Computed values

| Crystal | Space group | Case | Method | Remark | Result |
|---|---|---|---|---|---|
| (010)-oriented lithium metazirconate surface | Cmmm | 19.0 Å slab | LDA | - | electron affinity 2.68 eV |
| RbMnSe2 | I-4m2 | (100) surface, 5.9 Å film | PBEsol+DMFT | - | largest lasting moment of a d shell in the paramagnet 4.339 μB; largest instantaneous moment of a d shell 4.395 μB |
| VNi₂Al | P4/mmm | - | r2SCAN | - | lattice constant a 2.648 Å; lattice constant c 6.680 Å |
| (11-20)-oriented CaNbB₄ surface | P6/mmm | 4.6 Å slab | PBEsol | doubtful | density of states within about 0.2 eV of the Fermi level 0.302 states/eV per atom |
| Cu₃Sn | I4/mmm | neutral vacant Cu site (site 1 of 2), 32-atom supercell | HISS | - | density of states within about 0.4 eV of the Fermi level 0.182 states/eV per atom |
| LaYPd₅Ga₂ | P4/mmm | neutral La-on-Y antisite, supercell size: 36 atoms, reference: pure elements | r2SCAN+rVV10+SOC | doubtful: it includes the strain energy of another functional's geometry | formation energy -0.09 eV |
| (11-20)-oriented SrMg₂As₂ surface | P-3m1 | 4.4 Å slab | LDA | - | electron affinity 3.22 eV |
| Au5Cu7 | C2/m | - | r2SCAN | - | density of states within about 0.4 eV of the Fermi level 0.273 states/eV per atom |
| HfPdSi | Pnma | neutral vacant Hf site, supercell size: 24 atoms, reference: pure elements | PBEsol | - | formation energy 4.13 eV |
| Sc₂O₂ClBr | Pmm2 | atomically thin sheet, 1-layer-thick film | LDA | doubtful: it includes the strain energy of another functional's geometry | formation energy -3.19 eV per atom |
| zinc metasilicate | Ibam | substitutional Sb on the Si site, 1-in-8 replacement | r2SCAN+rVV10 | - | net spin moment of the cell 1 μB; largest spin moment on one atom 0.197 μB |
| Hf₂TiN₂ | C2/m | - | r2SCAN | - | elastic Debye temperature 486.9 K |
| Sr₂MgAu₄Si₃ | P-4m2 | substitutional Ni on the Si site (4-fold site), 1-in-12 replacement | HSE06 | - | density of states within about 0.4 eV of the Fermi level 0.356 states/eV per atom |
| Ca₂NiC₂ | P-3m1 | neutral vacant C site, 30-atom supercell | TASK | - | density of states within about 0.4 eV of the Fermi level 0.466 states/eV per atom |
| Na₂SrPbCl₆ | R3 | neutral Na-on-Sr antisite, 40-atom supercell | PBEsol | - | net spin moment of the cell 0.999 μB; largest spin moment on one atom 0.074 μB |
| Hf₁₀Pd₅Pt | Cmmm | near configuration | PBEsol | - | density of states within about 0.4 eV of the Fermi level 0.759 states/eV per atom; interaction energy of the pair (negative for attraction) 0.059 eV |
| (001)-oriented Pt₄Cu₅Ge surface | P-1 | 11.5 Å slab | HSE06 | doubtful: the average over energy may be far from the value at the Fermi level itself, and can even change the other way | density of states within about 0.2 eV of the Fermi level 0.220 states/eV per atom |
| (100)-oriented InAl₂As₂Sb surface | I-4m2 | 10.6 Å slab | r2SCAN | - | ionization potential 5.10 eV |
| MgZn3SeTe3 | Cm | (010) surface, 6.4 Å film | r2SCAN+D3(BJ) | doubtful: it includes the strain energy of another functional's geometry | surface energy 0.42 J/m² |
| InAl₃P₃Sb | Cm | - | r2SCAN | - | lattice constant a 7.038 Å; lattice constant b 4.065 Å; lattice constant c 13.54 Å; density 3.573 g/cm³; mean distance to the nearest neighbour 2.430 Å; mean distance from Al to its 4 nearest neighbours 2.484 Å |
| Ta₂GaC MAX phase | P6₃/mmc | substitutional Re on the Ta site, 1-in-16 replacement | HSE06 | - | substitution energy 1.87 eV |
| Ti₄Co₇Ge₆ | Im-3m | substitutional Sb on the Ge site, 8.33% Sb doping | PBEsol | - | density of states within about 0.4 eV of the Fermi level 0.813 states/eV per atom |
| MgAl2O4 spinel | Fd-3m | Bi substituting for Mg, 1 in 8 | HSE06 | - | theoretical widest gap near the Fermi level 4.036 eV; theoretical gap between filled and empty levels 0.769 eV; net spin moment of the cell 1 μB; largest spin moment on one atom 0.346 μB |
| (10-10)-oriented SrPtIn surface | P-62m | 19.7 Å slab | PBEsol | - | density of states within about 0.2 eV of the Fermi level 0.547 states/eV per atom |